{"compound": "reaction chd* → cyclo[CH2CHCHCHCHCH]* + H* on Rh(111) precovered with 1.9 (EtCp) per nm²", "system": "1.57 nm² cell, chd: 1,3-cyclohexadiene", "method": "RPBE//rev-vdW-DF2", "remark": "any barrier to entering the layer is left out", "Ea,app (from the gas-phase reactant) [eV]": 0.23}
{"compound": "amorphous oxide with a metal composition of In:Ga:Zn = 1:2:1", "system": "In atom (neighbours O at 2.11, 2.19, 2.19, 2.26, 2.29 and 2.35 Å; nearest metal Ga at 3.12 Å; 4.2 Å from the defect) at an O vacancy with one H 3.7 Å away (charge 0; as H on metal; the missing O was bonded to 1 In and 2 Ga; the metals nearest to the vacant site are In at 1.7 Å, Ga at 1.8 Å, In at 2.7 Å, Ga at 2.8 Å and Ga at 3.2 Å)", "method": "HSE06 on r2SCAN geometries", "remark": "not checked against measurements; a learned potential made the glass; it may ionize in a larger cell; this method's Ga and In couplings were 30 to 70% too small in two measured radicals; the isotropic part lacks core polarization; this form is never the stable one in HSE06", "isotropic hyperfine parameter a for In-115 [MHz]": 136, "¹¹⁵In HFCC (smallest-magnitude principal component) [MHz]": 133, "¹¹⁵In A-tensor principal value (middle by absolute value) [MHz]": 134, "largest-magnitude principal value of the ¹¹⁵In hyperfine tensor [MHz]": 142}